{"formula": "NiSi (nickel monosilicide)", "sg": "Pnma", "case": "point defect Ir_Ni", "xc": "r2SCAN meta-GGA", "remark": "not checked against measurements", "formation energy relative to the most stable Ir site in the extreme Ni-rich limit, where a native defect has zero formation energy [eV]": 0.00, "formation energy relative to the most stable Ir site in the extreme Si-rich limit, where a native defect has zero formation energy [eV]": 0.00, "formation energy relative to the most stable Ir site, at the midpoint of the chemical potential range [eV]": 0.00}
{"formula": "NiAl (nickel monoaluminide)", "sg": "Pm-3m", "case": "point defect Ir_Al", "xc": "DFT (PBEsol)", "remark": "not checked against measurements", "formation energy relative to the most stable Ir site in the extreme Ni-rich limit, where a native defect has zero formation energy [eV]": 0.55, "formation energy relative to the most stable Ir site in the extreme Al-rich limit, where a native defect has zero formation energy [eV]": 2.54, "formation energy relative to the most stable Ir site, at the midpoint of the chemical potential range [eV]": 1.54}
{"formula": "MoSi2", "sg": "I4/mmm", "case": "Ir on Si's site", "xc": "DFT (PBEsol)", "remark": "not checked against measurements", "formation energy relative to the most stable Ir site in the extreme Mo-rich limit, where a native defect has zero formation energy [eV]": 0.00, "formation energy relative to the most stable Ir site in the extreme Si-rich limit, where a native defect has zero formation energy [eV]": 6.78, "formation energy relative to the most stable Ir site, at the midpoint of the chemical potential range [eV]": 2.47}
{"formula": "CuAl2 (copper dialuminide)", "sg": "I4/mcm", "case": "point defect Ir_Cu", "xc": "RPBE", "remark": "not checked against measurements", "formation energy relative to the most stable Ir site in the extreme Cu-rich limit, where a native defect has zero formation energy [eV]": 0.00, "formation energy relative to the most stable Ir site in the extreme Al-rich limit, where a native defect has zero formation energy [eV]": 0.00, "formation energy relative to the most stable Ir site, at the midpoint of the chemical potential range [eV]": 0.00}